Within rSCAN, wurtzite CdSe [P6$_3$mc] is found to have a calculated widest band gap in the vicinity of the Fermi level of 1.044 eV and a calculated electronic gap between occupied and empty levels of 1.044 eV. Experimentally, CdSe (P63mc) has a band gap of 1.74 eV (hexagonal).
Within PBEsol, Y$_2$Pt$_{10}$Al$_3$Ga [Amm2] is found to have an electronic DOS in a window of about ±0.4 eV centered on the Fermi energy of 0.238 states/eV per atom and a mixing enthalpy with respect to I4/mmm YPt$_5$Al$_2$ and I4/mmm YPt$_5$Ga$_2$ of -0.066 meV per atom.
KTaO$_3$ [Pm$\bar{3}$m] was studied in evGW@r²SCAN, where its calculated widest band gap in the vicinity of the Fermi level equals 3.212 eV and its calculated electronic gap between occupied and empty levels equals 3.212 eV. Experimentally, KTaO3 (Pm-3m) has a band gap of 3.5 eV (n-type).
Within vdW-DF-C09, the (101) surface of Sr2PdIn2Sn4 [I4/mmm] (22.7 Å film) is found to have a calculated VBM–CBM gap of 0.00 eV.
Within r²SCAN+D3(BJ)-ATM, Nb-site Mo (MoNb) in BiNbO$_4$ [C2/c] (substitution level 1/4) is found to have a calculated widest band gap in the vicinity of the Fermi level of 1.393 eV and a calculated electronic gap between occupied and empty levels of 0.677 eV. In experiments on undoped BiNbO4 (phase not stated), the band gap is 3.5 eV.
Ba$_8$Au$_2$P [C2/m] was studied in mTASK, where its calculated VBM–CBM gap equals 0.00 eV.
A neutral Mg vacancy (VMg) in MgYAgCu [F$\bar{4}$3m] (32-atom supercell) was studied in r²SCAN+SOC, where its electronic DOS in a window of about ±0.4 eV centered on the Fermi energy equals 0.627 states/eV per atom.
ZrNi2Al5 [C2/m] was studied in r²SCAN, where its lattice parameter a equals 5.649 Å, its length of lattice vector b equals 5.648 Å and its c equals 7.768 Å.
Within r²SCAN+rVV10, Zn-site Mg (MgZn) (site 1 of 2) in HgZn$_2$S$_3$ [R3m] (substitution level 1/8) is found to have a calculated widest band gap in the vicinity of the Fermi level of 1.179 eV and a calculated electronic gap between occupied and empty levels of 1.179 eV.
Within r²SCAN+SOC, Ag-site Li (LiAg) in Au$_3$Ag [Cmmm] (substitution level 1/8) is found to have an electronic DOS in a window of about ±0.4 eV centered on the Fermi energy of 0.272 states/eV per atom.
Within r²SCAN, Si-site B (BSi) in SiO$_2$ [Im$\bar{3}$m] (substitution level 1/8) is found to have a total spin magnetic moment of the cell of 1 μB and a highest spin magnetic moment among all atomic sites of 0.215 μB.
the (001) Ni$_5$Ga$_6$ surface [Immm] (17.8 Å thick film) was studied in r²SCAN, where its calculated VBM–CBM gap equals 0.00 eV.